Computed values

Crystal, Symmetry, System, Method, Result
Ti₅MoZn₄, "P4/mmm, No. 123", "neutral Ti vacancy (V(Ti)) (site 3 of 3), 40-atom simulation cell, with respect to the elemental phases", PET-OMat-S (machine-learned potential), formation energy 3.10 eV
CrTiHfN3, Cm, "Mn substituting for Ti (site 1 of 2), 1 in 6", DFT (PBEsol), cell parameter a 10.04 Å; b lattice parameter 3.052 Å; c 8.507 Å; mean dopant–neighbour distance over the 6 closest atoms 2.121 Å; change in cell volume per atom -0.104 %
Sn2HfZrS6, Pmc21, -, DFT (r2SCAN), mean Hf–neighbor distance (6 nearest neighbors) 2.549 Å
ordered Mg₀.₅Zn₀.₅S₀.₆₂₅Te₀.₃₇₅, "P3m1, No. 156", "As substituting for Te (As(Te)) (site 3 of 3), 1 in every 9 substituted", r²SCAN+D4, ΔE_sub 1.15 eV